First-principles data

| compound | system | theory | remark | ΔQ relative to Mo self-diffusion (ΔE$_m$ − E$_b$, vacancy mechanism, E$_b$ > 0 for attraction) [eV] |
|---|---|---|---|---|
| P substituting for Mo in amorphous Mo$_2$C | mean over sites | PBEsol on r²SCAN geometries | not checked against measurements; a learned potential made the glass; some hops end in hardly any well; some hops differ from the host atom's; sites were chosen for an easy hop of the host's atom | 0.71 |